DFT results

r²SCAN+rVV10 gives Gd2AuBi4 (P-4m2) a heat of formation of -0.64 eV atom⁻¹.
HSE06 gives monoclinic Cu2GeS2Se2Zn (C2, no. 5) a heat of formation of -0.53 eV atom⁻¹.
r2SCAN predicts that tetragonal zirconium monosulfide (P4/nmm, no. 129) has a heat of formation of -1.67 eV atom⁻¹.
r2SCAN predicts that triclinic AlNiO3 (P-1, no. 2) has a heat of formation of -2.11 eV atom⁻¹.
HSE06 predicts that orthorhombic S3SbSc (Pnma, no. 62) has a heat of formation of -1.21 eV atom⁻¹.
r2SCAN predicts that cubic BaF6KLiZn (F-43m, no. 216) has a heat of formation of -3.32 eV atom⁻¹.
r2SCAN predicts that cubic InO6Y3 (Ia-3, no. 206) has a heat of formation of -3.34 eV atom⁻¹.
r2SCAN gives Cu2ZrIn (Fm-3m) a heat of formation of -0.28 eV atom⁻¹.